At the LAK on r2SCAN geometries level, an O atom (bonded to 2 In, 1 Ga and 1 Zn; 2.34 Å from the defect) at an O vacancy holding one H (charge +1; as H on metal; the missing O was bonded to 2 In, 1 Ga and 1 Zn; nearest metals Zn at 2.0 Å, In at 2.1 Å, Ga at 2.3 Å, In at 2.5 Å and Zn at 3.2 Å) in a-In–Ga–Zn–O with cation ratio In:Ga:Zn = 3:1:2 (remark: such values missed their lab check; a learned potential made the glass) shows an electric quadrupole coupling constant C_Q of the O-17 nucleus of 2.19 MHz. At the r2SCAN meta-GGA level, an O atom (bonded to 1 Ga and 2 Zn; 3.23 Å from the defect) at an O vacancy (charge 0; the missing O was bonded to 4 Zn; nearest metals Zn at 1.5 Å, Zn at 1.5 Å, Zn at 1.8 Å, Ga at 2.9 Å and Zn at 3.0 Å) in a-GaZnO (Ga:Zn = 1:2) (remark: such values missed their lab check; a learned potential made the glass) shows an electric quadrupole coupling constant C_Q of the O-17 nucleus of 6.04 MHz and an EFG tensor asymmetry of 0.71. At the r2SCAN meta-GGA level, an O atom (bonded to 1 In, 1 Ga and 1 Zn; 3.82 Å from the defect) at interstitial H (charge -1; as H on metal; nearest metals Ga at 1.6 Å, Zn at 1.8 Å, Zn at 2.9 Å, Ga at 3.1 Å and Zn at 3.5 Å) in amorphous InGaZnO$_{4}$ (remark: such values missed their lab check; a learned potential made the glass; usually not the lowest form at this charge; includes a lasting rearrangement of the glass; the sign means little, as η is near 1) shows an electric quadrupole coupling constant C_Q of the O-17 nucleus of -4.75 MHz and an EFG tensor asymmetry of 0.90. According to HSE06 on r2SCAN geometries, an O atom (bonded to 3 Ga; to 2 Ga without the defect; 3.02 Å from the defect) at an O vacancy holding one H (charge -1; as H on metal; the missing O was bonded to 3 Ga; nearest metals Ga at 1.7 Å, Ga at 1.9 Å, Ga at 2.3 Å, Ga at 3.4 Å and Ga at 3.6 Å) in amorphous Ga$_{2}$O$_{3}$ (remark: such values missed their lab check; a learned potential made the glass; metals trap two of the electrons, and in HSE06 such forms are almost never as stable as charge +1; the sign means little, as η is near 1) has an electric quadrupole coupling constant C_Q of the O-17 nucleus of -5.43 MHz. At the r2SCAN meta-GGA level, an O atom (bonded to 4 In; 3.41 Å from the defect) at an O vacancy (charge 0; the missing O was bonded to 2 In and 1 Ga; nearest metals In at 1.5 Å, In at 1.8 Å, Ga at 1.9 Å, Ga at 3.5 Å and In at 3.6 Å) in a-InGaO (In:Ga = 2:1) (remark: such values missed their lab check; a learned potential made the glass) shows an electric quadrupole coupling constant C_Q of the O-17 nucleus of 2.34 MHz and an EFG tensor asymmetry of 0.39. At the r2SCAN meta-GGA level, an O atom (bonded to 3 Ga; 1.96 Å from the defect) at interstitial H (charge +1; as a hydroxyl; nearest metals Ga at 2.4 Å, Ga at 2.7 Å, In at 2.8 Å, Ga at 3.1 Å and Ga at 3.4 Å) in a-In–Ga–Zn–O with cation ratio In:Ga:Zn = 3:2:1 (remark: such values missed their lab check; a learned potential made the glass) shows an electric quadrupole coupling constant C_Q of the O-17 nucleus of 3.21 MHz and an EFG tensor asymmetry of 0.31. At the HSE06 on r2SCAN geometries level, an O atom (bonded to 2 In and 2 Zn at 2.03 to 2.32 Å) in a-In–Ga–Zn–O with cation ratio In:Ga:Zn = 1:1:2 (no defects, quench #4) (remark: such values missed their lab check; a learned potential made the glass; the sign means little, as η is near 1) shows an electric quadrupole coupling constant C_Q of the O-17 nucleus of 2.30 MHz. According to LAK on r2SCAN geometries, an O atom (bonded to 3 In and 1 Zn; 3.63 Å from the defect) at interstitial H (charge -1; as a hydroxyl; nearest metals In at 2.5 Å, In at 2.8 Å, In at 2.8 Å, Ga at 2.8 Å and Zn at 2.9 Å) in amorphous In-Ga-Zn oxide (In:Ga:Zn = 10:1:1) (remark: such values missed their lab check; a learned potential made the glass; it may ionize in a larger cell; metals trap two of the electrons, and in HSE06 such forms are almost never as stable as charge +1; includes a lasting rearrangement of the glass) has an electric quadrupole coupling constant C_Q of the O-17 nucleus of 1.98 MHz.